Calculated properties

vdW-DF2 predicts that the (010) face of orthorhombic Ag2S3 [Fdd2] (12.3 Å thick) has a surface energy of 0.22 J/m².
HSE predicts that the (11-20) face of hexagonal Mg4IrRhGe2 [P-6m2] (10.7 Å thick) (remark: doubtful: it includes the strain energy of another functional's geometry) has a surface energy of 1.32 J/m².
r²SCAN gives the (10-11) face of rhombohedral Mg3Zr2 [R-3m] (11.0 Å thick) a surface energy of 1.21 J/m².
HSE predicts that the (110) face of tetragonal TaNb3Ru4 [P4/mmm] (8.6 Å thick) (remark: doubtful: it includes the strain energy of another functional's geometry) has a surface energy of 2.55 J/m².